First-principles data

[r2SCAN] substitutionally Sb-doped MgZnO2 (Pmc21), Sb_Zn on 3.12% of the Zn sites, 6.6×10²⁰ cm⁻³, ordered alloy, periodic array of neutral dopants, at the undoped r2SCAN lattice, site symmetry m, no spin-orbit coupling (remark: not checked against measurements; another form is close in energy, and other methods may prefer it): relative band velocity at E_F (doped/undoped, with the dopant-array band-folding correction) = 0.90, Bloch spectral weight of the unfolded band at the Fermi level E_F = 85 %, Sb character of the band at the Fermi surface = 4.8 %, contribution of the replaced host atom to the band at the Fermi surface before doping = 1.0 %
[HSE06 on r²SCAN geometries] BAs (F-43m) with Te on 6.25% of the As sites (2.3×10²¹ cm⁻³), periodic array of neutral dopants, at the undoped r2SCAN lattice, no spin-orbit coupling (remark: not checked against measurements): relative band velocity at E_F (doped/undoped, with the dopant-array band-folding correction) = 1.01, Bloch spectral weight of the unfolded band at the Fermi level E_F = 98 %, Te character of the band at the Fermi surface = 9.7 %, contribution of the replaced host atom to the band at the Fermi surface before doping = 3.5 %
[r2SCAN] bismuth-doped P6₃mc ZnO with 1.39% substitution on the zinc sublattice (5.9×10²⁰ dopant atoms/cm³), periodic array of neutral dopants, at the undoped r2SCAN lattice, no spin-orbit coupling (remark: not checked against measurements): relative band velocity at E_F (doped/undoped, with the dopant-array band-folding correction) = 0.94, Bloch spectral weight of the unfolded band at the Fermi level E_F = 90 %, Bi character of the band at the Fermi surface = 1.8 %, contribution of the replaced host atom to the band at the Fermi surface before doping = 0.6 %
[r2SCAN] Zn2SnO4 (P4122):Cl_O 3.12%, 1.5×10²¹ cm⁻³, periodic array of neutral dopants, site beside 3 Zn and 1 Sn, at the undoped r2SCAN lattice, site symmetry 1, no spin-orbit coupling (remark: not checked against measurements): relative band velocity at E_F (doped/undoped, with the dopant-array band-folding correction) = 0.98, Bloch spectral weight of the unfolded band at the Fermi level E_F = 96 %, Cl character of the band at the Fermi surface = 2.0 %, contribution of the replaced host atom to the band at the Fermi surface before doping = 1.7 %
[TASK on r²SCAN geometries] arsenic-doped CdTe (F-43m) with a dopant concentration of 4.5×10²⁰ atoms/cm³ (3.12% of the tellurium replaced), periodic array of neutral dopants, at the undoped r2SCAN+rVV10 lattice, no spin-orbit coupling (remark: not checked against measurements): relative band velocity at E_F (doped/undoped, with the dopant-array band-folding correction) = 0.98, Bloch spectral weight of the unfolded band at the Fermi level E_F = 85 %, As character of the band at the Fermi surface = 8.0 %, contribution of the replaced host atom to the band at the Fermi surface before doping = 2.6 %
[LAK on r²SCAN geometries] carbon-doped AlP (F-43m) with a dopant concentration of 7.6×10²⁰ atoms/cm³ (3.12% of the phosphorus replaced), periodic array of neutral dopants, at the undoped r2SCAN lattice, no spin-orbit coupling (remark: not checked against measurements): relative band velocity at E_F (doped/undoped, with the dopant-array band-folding correction) = 0.98, Bloch spectral weight of the unfolded band at the Fermi level E_F = 97 %, C character of the band at the Fermi surface = 2.2 %, contribution of the replaced host atom to the band at the Fermi surface before doping = 2.6 %
[HSE06 on r²SCAN geometries] InN (P63mc) with Si on 2.78% of the In sites (8.9×10²⁰ cm⁻³), periodic array of neutral dopants, at the undoped r2SCAN lattice, no spin-orbit coupling (remark: not checked against measurements): relative band velocity at E_F (doped/undoped, with the dopant-array band-folding correction) = 1, Bloch spectral weight of the unfolded band at the Fermi level E_F = 95 %, Si character of the band at the Fermi surface = 0.7 %, contribution of the replaced host atom to the band at the Fermi surface before doping = 1.1 %
[LAK on r²SCAN geometries] I-doped cubic ZnS (F-43m) with 1.56% of the S sites substituted (4.0×10²⁰ cm⁻³), periodic array of neutral dopants, at the undoped r2SCAN lattice, no spin-orbit coupling (remark: not checked against measurements): relative band velocity at E_F (doped/undoped, with the dopant-array band-folding correction) = 0.99, Bloch spectral weight of the unfolded band at the Fermi level E_F = 94 %, I character of the band at the Fermi surface = 0.4 %, contribution of the replaced host atom to the band at the Fermi surface before doping = 0.9 %
[r2SCAN] scandium-doped InP (F-43m) with a dopant concentration of 3.1×10²⁰ atoms/cm³ (1.56% of the indium replaced), periodic array of neutral dopants, at the undoped r2SCAN+rVV10 lattice, no spin-orbit coupling (remark: not checked against measurements): ratio of doped to pristine conduction band velocity where E_F would lie with one electron per dopant, corrected for the array's zone folding = 0.88, retained spectral weight (unfolded conduction band, at the level for 1 electron/dopant) = 89 %, fraction of conduction-band weight on scandium at the level one electron per dopant would fill to = 5.4 %, site-projected conduction-band weight (replaced atom, before doping, at the level reached with one electron per dopant) = 0.9 %
[LAK on r²SCAN geometries] 2H-CdSe (P6₃mc) with In substituting for 2.78% of the Cd, 4.9×10²⁰ cm⁻³, periodic array of neutral dopants, at the undoped r2SCAN+rVV10 lattice, no spin-orbit coupling (remark: not checked against measurements): relative band velocity at E_F (doped/undoped, with the dopant-array band-folding correction) = 0.94, Bloch spectral weight of the unfolded band at the Fermi level E_F = 79 %, In character of the band at the Fermi surface = 14 %, contribution of the replaced host atom to the band at the Fermi surface before doping = 1.3 %
[r2SCAN] Sn-doped cubic SrTiO3 (Pm-3m) with 3.7% of the Ti sites substituted (6.2×10²⁰ cm⁻³), periodic array of neutral dopants, at the undoped r2SCAN lattice, no spin-orbit coupling (remark: not checked against measurements; forms that distort the whole host were lower): ratio of doped to pristine conduction band velocity where E_F would lie with one electron per dopant, corrected for the array's zone folding = 1.01, retained spectral weight (unfolded conduction band, at the level for 1 electron/dopant) = 75 %, fraction of conduction-band weight on tin at the level one electron per dopant would fill to = 0.0 %, site-projected conduction-band weight (replaced atom, before doping, at the level reached with one electron per dopant) = 3.6 %
[LAK on r²SCAN geometries] Pb-doped Si3Ge (P-4m2, 3.12% of Ge sites substituted, 3.8×10²⁰ cm⁻³), ordered alloy, periodic array of neutral dopants, at the undoped r2SCAN lattice, no spin-orbit coupling (remark: not checked against measurements): ratio of doped to pristine conduction band velocity where E_F would lie with one electron per dopant, corrected for the array's zone folding = 1.01, retained spectral weight (unfolded conduction band, at the level for 1 electron/dopant) = 99 %, fraction of conduction-band weight on lead at the level one electron per dopant would fill to = 2.0 %, site-projected conduction-band weight (replaced atom, before doping, at the level reached with one electron per dopant) = 1.3 %
[LAK on r²SCAN geometries] antimony-doped CdTe (F-43m) with a dopant concentration of 9.0×10²⁰ atoms/cm³ (6.25% of the tellurium replaced), periodic array of neutral dopants, at the undoped r2SCAN+rVV10 lattice, no spin-orbit coupling (remark: not checked against measurements; the mass is rough, as the band is strongly mixed): relative band velocity at E_F (doped/undoped, with the dopant-array band-folding correction) = 1.03
[LAK on r²SCAN geometries] cubic SiC (3C, F-43m) with 3.12% of the carbon atoms replaced by sulfur (1.5×10²¹ cm⁻³), periodic array of neutral dopants, at the undoped r2SCAN lattice, no spin-orbit coupling (remark: not checked against measurements; the mass is rough, as the band is strongly mixed): relative band velocity at E_F (doped/undoped, with the dopant-array band-folding correction) = 1.01
[r2SCAN] silicon-doped GaSb (F-43m) with a dopant concentration of 2.7×10²⁰ atoms/cm³ (1.56% of the antimony replaced), periodic array of neutral dopants, at the undoped r2SCAN+rVV10 lattice, no spin-orbit coupling (remark: not checked against measurements): relative band velocity at E_F (doped/undoped, with the dopant-array band-folding correction) = 0.99, Bloch spectral weight of the unfolded band at the Fermi level E_F = 99 %, Si character of the band at the Fermi surface = 0.8 %, contribution of the replaced host atom to the band at the Fermi surface before doping = 1.2 %
[TASK on r²SCAN geometries] InAlP2 (P-4m2) with O on 1.56% of the P sites (3.4×10²⁰ cm⁻³), ordered alloy, periodic array of neutral dopants, at the undoped r2SCAN lattice, no spin-orbit coupling (remark: not checked against measurements): ratio of doped to pristine conduction band velocity where E_F would lie with one electron per dopant, corrected for the array's zone folding = 0.83, retained spectral weight (unfolded conduction band, at the level for 1 electron/dopant) = 100 %, fraction of conduction-band weight on oxygen at the level one electron per dopant would fill to = 0.8 %, site-projected conduction-band weight (replaced atom, before doping, at the level reached with one electron per dopant) = 0.7 %
[LAK on r²SCAN geometries] yttrium-doped InAs (F-43m) with a dopant concentration of 5.6×10²⁰ atoms/cm³ (3.12% of the indium replaced), periodic array of neutral dopants, at the undoped r2SCAN+rVV10 lattice, no spin-orbit coupling (remark: not checked against measurements): ratio of doped to pristine conduction band velocity where E_F would lie with one electron per dopant, corrected for the array's zone folding = 0.95, retained spectral weight (unfolded conduction band, at the level for 1 electron/dopant) = 88 %, fraction of conduction-band weight on yttrium at the level one electron per dopant would fill to = 2.1 %, site-projected conduction-band weight (replaced atom, before doping, at the level reached with one electron per dopant) = 1.9 %
[HSE06 on r²SCAN geometries] mercury-doped InAs (F-43m) with a dopant concentration of 5.6×10²⁰ atoms/cm³ (3.12% of the indium replaced), periodic array of neutral dopants, at the undoped r2SCAN+rVV10 lattice, no spin-orbit coupling (remark: not checked against measurements): relative band velocity at E_F (doped/undoped, with the dopant-array band-folding correction) = 1.01, Bloch spectral weight of the unfolded band at the Fermi level E_F = 89 %, Hg character of the band at the Fermi surface = 3.8 %, contribution of the replaced host atom to the band at the Fermi surface before doping = 0.8 %
[r2SCAN] Zn2SnO4 (P4122) with Ta on 6.25% of the Sn sites (7.7×10²⁰ cm⁻³), periodic array of neutral dopants, at the undoped r2SCAN lattice, no spin-orbit coupling (remark: not checked against measurements): relative band velocity at E_F (doped/undoped, with the dopant-array band-folding correction) = 0.98, Bloch spectral weight of the unfolded band at the Fermi level E_F = 98 %, Ta character of the band at the Fermi surface = 0.6 %, contribution of the replaced host atom to the band at the Fermi surface before doping = 1.3 %
[r2SCAN] F-43m phase of ZnSe with Al-for-Zn substitution at 6.25% of the Zn positions (doping level 1.4×10²¹ cm⁻³), periodic array of neutral dopants, at the undoped r2SCAN lattice, no spin-orbit coupling (remark: not checked against measurements): relative band velocity at E_F (doped/undoped, with the dopant-array band-folding correction) = 0.99, Bloch spectral weight of the unfolded band at the Fermi level E_F = 97 %, Al character of the band at the Fermi surface = 5.1 %, contribution of the replaced host atom to the band at the Fermi surface before doping = 3.6 %
[LAK on r²SCAN geometries] nitrogen-doped ZnTe (F-43m) with a dopant concentration of 5.6×10²⁰ atoms/cm³ (3.12% of the tellurium replaced), periodic array of neutral dopants, at the undoped r2SCAN+rVV10 lattice, no spin-orbit coupling (remark: not checked against measurements): relative band velocity at E_F (doped/undoped, with the dopant-array band-folding correction) = 0.95, Bloch spectral weight of the unfolded band at the Fermi level E_F = 90 %, N character of the band at the Fermi surface = 1.0 %, contribution of the replaced host atom to the band at the Fermi surface before doping = 2.6 %
[HSE06 on r²SCAN geometries] rutile GeO2:Ti (P42/mnm) with Ti_Ge on 4.17% of Ge sites, 1.5×10²¹ cm⁻³, periodic array of neutral dopants, at the undoped r2SCAN lattice, no spin-orbit coupling (remark: not checked against measurements): ratio of doped to pristine conduction band velocity where E_F would lie with one electron per dopant, corrected for the array's zone folding = 0.95, retained spectral weight (unfolded conduction band, at the level for 1 electron/dopant) = 94 %, fraction of conduction-band weight on titanium at the level one electron per dopant would fill to = 1.4 %, site-projected conduction-band weight (replaced atom, before doping, at the level reached with one electron per dopant) = 2.4 %
[TASK on r²SCAN geometries] InN (P63mc) with Se on 1.39% of the N sites (4.5×10²⁰ cm⁻³), periodic array of neutral dopants, at the undoped r2SCAN lattice, no spin-orbit coupling (remark: not checked against measurements): relative band velocity at E_F (doped/undoped, with the dopant-array band-folding correction) = 1, Bloch spectral weight of the unfolded band at the Fermi level E_F = 99 %, Se character of the band at the Fermi surface = 0.5 %, contribution of the replaced host atom to the band at the Fermi surface before doping = 0.9 %
[LAK on r²SCAN geometries] cubic BN (F-43m) doped with Sn on 1.56% of the B sites (1.3×10²¹ cm⁻³), periodic array of neutral dopants, at the undoped r2SCAN lattice, no spin-orbit coupling (remark: not checked against measurements): relative band velocity at E_F (doped/undoped, with the dopant-array band-folding correction) = 0.95, Bloch spectral weight of the unfolded band at the Fermi level E_F = 94 %, Sn character of the band at the Fermi surface = 8.0 %, contribution of the replaced host atom to the band at the Fermi surface before doping = 1.0 %